First-principles data

Calculations on monoclinic Ca<sub>2</sub>BeIrO<sub>6</sub> (calcium beryllium iridium oxide) in Pc with r2SCAN meta-GGA yield a ρ of 5.45 g/cc and an atomization energy per atom of 5.40 eV per atom.
Calculations on tetragonal Cu<sub>2</sub>CoS<sub>2</sub> (copper cobalt sulfide) in I-4m2 with r²SCAN+rVV10 yield a ρ of 5.45 g/cc, a decomposition energy (negative if stable) of 149 meV per atom and an atomization energy per atom of 4.11 eV per atom.